DFT results

Compound, Symmetry, Case, Functional, Calculated width of the largest electronic gap close to E_F [eV], Calculated ε(lowest unoccupied) − ε(highest occupied) [eV]
BaTeI, "C2/m, No. 12", "bromine atom occupying an iodine lattice site (Br_I), 1 in 10", DFT-HSE06, 1.707, 1.707
SrGa₄O₇, "C2/c, No. 15", "bromine atom occupying an oxygen lattice site (Br_O) (site 4 of 4), 1 in 14", PBEsol+D3(BJ), 2.318, 0.000